1. C18H10Cl2O2Se2 [P-1, no. 2]: MACE-MPA-0+D3(BJ) (machine-learned potential) formation energy -0.17 eV per atom
2. C6H4ClNO2 [P1]: HSE06+D3(BJ) computed band-gap energy 4.40 eV
3. GaAgLa2 [Fm-3m, no. 225]: SG4 computed band-gap energy 0.00 eV
4. Sn3BaS4 [Cmmm, no. 65]: PET-OMat-S (machine-learned potential) formation energy -0.79 eV per atom
5. D023 InPd3: r²SCAN V/N 16.1 Å³ per atom
6. Cu5Mn3 [P2/m, no. 10], on the lattice of Mn3Pd5: PBEsol average nearest-neighbor distance ⟨dNN⟩ 2.686 Å, ⟨d⟩ from the Cu site to its 12 NNs 2.715 Å
7. wurtzite magnesium telluride, +5.4% shear strain between [1-100] and [11-20]: HSE06 average nearest-neighbor distance ⟨dNN⟩ 2.786 Å, minimum first-shell coordination distance d_min of Mg 2.786 Å, largest Mg–ligand distance in the first coordination shell 2.809 Å
8. C7H5NO5 [P-1, no. 2], -0.75% biaxial strain in the (001) plane: r²SCAN+D3(BJ)-ATM computed Eg (direct) 2.721 eV